r2SCAN+rVV10 run on K2Cd2O3 (P21/c), (10-1) surface finished: surface energy = 0.61 J/m2
DFT-r2SCAN run on half-Heusler NiSbY (2 1 0) surface, no spin finished: surface energy = 1.42 J/m2
Our DFT code (r2SCAN) run on C in +1.2% strained Si(001) in the presence of Bi (Δμ = −0.2 eV) finished: surface energy = 0.665 J/m², clearing potential = -1.03 eV, distance to a phase boundary = 0.64 eV
DFT-r2SCAN run on tetragonal BeLi2O2 (No. 122) finished: shear modulus = 82 GPa, Young's modulus = 197 GPa
DFT-r2SCAN run on BaAg2Cl4 (I422) finished: hole self-trapping energy = 0.69 eV, depth of the self-trapped hole's level = 1.63 eV, hole hopping barrier = 0.13 eV
DFT-HSE06 run on orthorhombic titanyl bromide (No. 44) finished: calculated least direct gap = 2.71 eV
the study of doping limits (r2SCAN, against HSE06's band edges) run on cubic Ca2H6Os (No. 225) finished: p-type doping limit above the valence-band top = 0.88 eV, n-type doping limit below the conduction-band bottom = -0.13 eV
DFT-r2SCAN run on BC2N (R3m) finished: density = 3.49 g/cm³, energy above competing phases = 286 meV/atom
VASP (PBE+U) run on Ga31In5N36 containing calcium as an impurity finished: level above the valence edge = 0.6489 eV, log10 of the hole capture coefficient = -5.57 cm³/s, DLTS peak temperature = 278 K, luminescence energy = 1.59 eV
DFT-HSE06 run on hexagonal AlCOSc (No. 186) finished: magnetic moment = 0.00 μB/atom
DFT-HSE06 run on Na2HfCl6 (C2/m) finished: calculated band gap = 1.55 eV
r2SCAN+rVV10 run on cotunnite (PbCl2) (Pnma) finished: density = 5.89 g/cm³, energy above competing phases = 16 meV/atom, cohesive energy = 3.36 eV/atom [experimental value: density = 5.85 g/cm³ (specific gravity), cohesive energy = 2.7 eV per atom]
DFT-PBE run on cubic CsPt (No. 221) finished: magnetic moment = 0.00 μB/atom
DFT-PBE run on antiperovskite InLa3N (2 1 1) surface finished: work function = 2.54 eV
DFT-r2SCAN run on monoclinic AcPt2Si2 (2 0 -1) surface (No. 12) finished: surface energy = 1.22 J/m2
DFT-r2SCAN run on cubic Ni6SiTi (No. 225) finished: formation energy = -0.40 eV/atom
r2SCAN+rVV10 run on GdOBr (Pmmn) finished: calculated band gap = 4.08 eV
the study of doping limits (r2SCAN, against HSE06's band edges) run on rhombohedral BIrO3 (No. 167) finished: p-type doping limit above the valence-band top = -2.45 eV, n-type doping limit below the conduction-band bottom = 1.13 eV
optB88-vdW run on 2H-tin disulfide finished: barrier to sliding = 2.12 meV/Å², barrier to sliding, at the harder gap if there are two = 2.12 meV/Å²
DFT-r2SCAN run on BiAsO4 (I41/a) finished: density = 7.60 g/cm³, energy above competing phases = -136 meV/atom, cohesive energy = 4.18 eV/atom [experimental value: density = 7.64 g/cm³ (tetrarooseveltite, scheelite type, from X-ray cell)]
DFT-r2SCAN run on cubic NiPtY2 (2 1 1) surface (No. 225), no spin finished: work function = 3.09 eV
r2SCAN+rVV10 run on fluorite-type PtSn2 (Fm-3m) finished: magnetic moment = 0.00 μB/atom
DFT-r2SCAN run on CdSnF4 (C2/c) finished: volume = 15.1 Å³/atom
DFT-HSE06 run on tetragonal C2CaK2N4 (No. 81) finished: magnetic moment = 0.00 μB/atom